DFT results

With revPBE+D3(BJ), we obtain for InGa3P3As (space group Amm2) (remark: doubtful: it includes the strain energy of another functional's geometry) an energy of mixing from In4P3As and Ga4P3As in the Amm2 structure of 33.12 meV/atom.